DFT results

Crystal	Symmetry	System	Theory	Remark	Result
Sr₄SbP₂	I-42d	neutral antisite Sb on the P sublattice, 28-atom supercell, elemental reference states	SCAN+rVV10	doubtful: it includes the strain energy of another functional's geometry	formation energy 0.1 eV
CaTaNO2	I4/mcm	neutral Ca-on-Ta antisite, 40-atom cell, from the pure elements	DFT-HSE06	doubtful: it includes the strain energy of another functional's geometry	formation energy 8.5 eV
In2GeSiO7	Cm	Ti substituting for In, 1 in 6	r²SCAN+rVV10	doubtful: it includes the strain energy of another functional's geometry	substitution energy -3.0 eV
RbSnCl3	Amm2	(010) surface, 7.6 Å film	DFT-HSE06	doubtful: it includes the strain energy of another functional's geometry	surface energy 0.0 J/m²
CaNaClBr₂	Cmcm	-	r²SCAN+D3(BJ)	doubtful: it includes the strain energy of another functional's geometry	formation energy -2.4 eV per atom
HfZr2N	R-3m	(11-20) surface, 9.6 Å film	DFT-PBEsol	-	calculated band gap 0.0 eV
CdBr₂ (cadmium(II) bromide)	-	2D sheet	DFT-HSE06	-	lattice constant a 4.033 Å; height between the outermost atoms 3.095 Å
CoCaO₂	Cmmm	-	r²SCAN+rVV10	-	largest spin moment on one atom 2.617 μB
Pd4Ni4SnGe3	Fmm2	-	DFT-PBEsol	-	bulk modulus 176 GPa
CsAuTe	Pmma	-	GW (G₀W₀@r²SCAN)	-	calculated widest gap near the Fermi level 2.075 eV; calculated gap between filled and empty levels 2.075 eV
Ti3InN	C2/m	(100) surface, 8.9 Å film	DFT-HSE06	-	density of states within about 0.2 eV of the Fermi level 0.582 states/eV per atom
Y6AsSe5	C2/m	(010) surface, 6.0 Å film	DFT-PBEsol	-	work function 2.7 eV
K₂BC₃N₃	Fdd2	O-for-N substitution (5-fold site), 1 out of 12	optB88-vdW	doubtful: it includes the strain energy of another functional's geometry	substitution energy -0.6 eV
(100)-oriented Zn₂Ag₂Ba surface	I4/mmm	film 9.4 angstroms in thickness	WC	-	density of states within about 0.2 eV of the Fermi level 0.418 states/eV per atom
In₃N₂As	P3m1	Sn-for-In substitution (site 1 of 6), 1 out of 18	DFT-r2SCAN	-	substitution energy 0.4 eV
Y2CuSe	Cmcm	(100) surface, 15.4 Å film	DFT-r2SCAN	-	surface energy 1.3 J/m²
Pd2Au	I4/mmm	Cd substituting for Au, 1 in 9	rev-vdW-DF2	doubtful: it includes the strain energy of another functional's geometry	substitution energy -0.9 eV
MgSn2O3	Pmmn	sheet, 2 layers	PBEsol+D3(BJ)	-	electron affinity 2.8 eV
Rh₄YCaGe₄	Cmmm	Co-for-Rh substitution, 1 out of 12	r²SCAN+rVV10	-	substitution energy 1.1 eV
Hf₅Sc₃N₈	R-3m	-	DFT-r2SCAN	-	formation energy -2.1 eV per atom
(010)-oriented CuLaCaTe₃ surface	P2₁/m	film 8.6 angstroms in thickness	TM	-	ionization energy 4.6 eV
(110)-oriented AlFe₂W surface	P4/mmm	film 16.1 angstroms in thickness	DFT (LDA)	doubtful: it includes the strain energy of another functional's geometry	surface energy 2.8 J/m²
(101)-oriented K₃OBr surface	P4/mbm	film 10.6 angstroms in thickness	DFT-PBEsol	-	surface energy 0.3 J/m²
Sr3InO	Pm-3m	Cd substituting for In, 1 in 8	AM05	doubtful: it includes the strain energy of another functional's geometry	substitution energy 0.9 eV
ZnSn₂O₃	Pmn2₁	-	DFT-r2SCAN	-	hole mass (harmonic mean over directions) 0.578 m_e; median energy of the optical transitions 4.143 eV
alpha-disodium dichromate	-	Cl-for-O substitution (site 1 of 7), 1 out of 28	PBEsol+DMFT	-	largest lasting moment of a d shell in the paramagnet 0.931 μB; largest instantaneous moment of a d shell 1.792 μB
Hf2InN	R-3m	B substituting for N, 1 in 7	DFT-PBEsol	doubtful	substitution energy 1.7 eV
ordered CdSe₀.₂₅S₀.₇₅	P-43m	-	DFT-PBEsol	-	volume 26 Å³ per atom
Ag₂B₂SSe₃	P1	-	TPSS	-	median energy of the optical transitions 4.977 eV
VHf₂Ba₃O₉	P-3m1	neutral native vanadium interstitial, cell size N_atoms = 30	DFT-r2SCAN	-	spin polarisation near the Fermi level 97.82 %; net spin moment of the cell 7 μB; largest spin moment on one atom 2.178 μB
lambda-manganese(IV) oxide	-	neutral O-site vacancy, cell size N_atoms = 24	DFT-r2SCAN	not the ground state	mean outward shift of the defect site's first shell of neighbours 0.017 Å; largest shift of a host atom 0.051 Å
KCrO₂ (potassium chromite)	P6₃/mmc	(11-20) surface, film 7.6 angstroms in thickness	DFT-HSE06	not the ground state	electron affinity 0.8 eV